Simulation summary

GGA-PBEsol run on a 4-atom Bi cluster on Mo(110), with half a layer of O in threefold hollows (2×1), unreacted with the surface (remark: the same calculation in r2SCAN+rVV10 missed its lab check; a larger cell may hold a lower, longer shape; the flat form isn't level) finished: energy of the heaped or upright form less the flat-lying form = 0.90 eV